{"formula": "cubic perovskite caesium cadmium fluoride", "sg": "Pm3̄m", "case": "biaxial ε∥ = +2%, (001) plane", "xc": "PET-OMat-S (machine-learned potential)", "energy relative to the unstrained cell [meV/atom]": 4.464, "mean in-plane stress, positive in tension [GPa]": 1.804}
{"formula": "tetragonal Ba₂SnTiO₆", "sg": "P4/mmm", "case": "biaxial ε∥ = -1%, (110) plane", "xc": "rigid-ion Morse (force field)", "energy relative to the unstrained cell [meV/atom]": 2.810, "mean in-plane stress, positive in tension [GPa]": -3.399}